First-principles data

Task: estimate the PBEsol result for orthorhombic LaBiIn2O6 [Pmn21] (-0.5% biaxial strain in the (010) plane).
Answer: volume 14 Å³ per atom

Task: estimate the PBEsol result for monoclinic Ba2MgAgAl4 [C2/m] (-1.6% uniaxial strain along [010]).
Answer: volume 27 Å³ per atom

Task: estimate the HSE06 result for Mg3Se2Te [P3m1].
Answer: mean electron effective mass 0.21 electron masses

Task: estimate the PET-MAD-S 1.6 (machine-learned potential) result for In3AlAs2Sb2 [Pmm2].
Answer: elastic Debye temperature 231.8 K

Q: What does r2SCAN give for hexagonal Zn4AlGaO7 [P63/mmc] (-1.5% biaxial strain in the (0001) plane)?
A: The mean electron effective mass is 0.25 electron masses.

Task: estimate the r2SCAN result for monoclinic La4NiPt3Sn2 [Cm] (+2% biaxial strain in the (010) plane).
Answer: density of states within about 0.2 eV of the Fermi level 0.603 states/eV per atom, energy relative to the unstrained cell 6.196 meV/atom and mean in-plane stress, positive in tension 1.968 GPa

Q: What does r2SCAN give for monoclinic MoCo2NiSi5 [Cm] (-0.5% uniaxial strain along [001])?
A: The lattice constant a is 12.74 Å, the lattice constant b is 3.808 Å, the lattice constant c is 5.388 Å, the density is 5.790 g/cm³, the mean distance to the nearest neighbour is 2.313 Å and the shortest distance from Ni to its first shell of neighbours is 2.306 Å.

Q: What does LDA give for rhombohedral Na2InBiCl6 [R3] (on the lattice of Na2InBiBr6)?
A: The mean electron effective mass is 1.26 electron masses.